First-principles data

| Compound | Symmetry | Theory | net magnetic moment μ [μ_B/atom] |
|---|---|---|---|
| Bi4Si3O12 | I-43d | r2SCAN | 0.00 |
| K4H2Cl | R-3m | r2SCAN+rVV10 | 0.00 |
| Cu3AlO2 | P-3m1 | rev-vdW-DF2 | 0.00 |
| MoW2Rb6O12 | C2/m | r2SCAN | 0.00 |
| NaAcTe2 | R-3m | HSE06 | 0.00 |
| BaBi2Nb2O9 | I4/mmm | r2SCAN | 0.00 |
| TiCu2Cs2Se4 | P42/mcm | r2SCAN | 0.00 |
| Ag2Ba3 | I4/mmm | r2SCAN | 0.00 |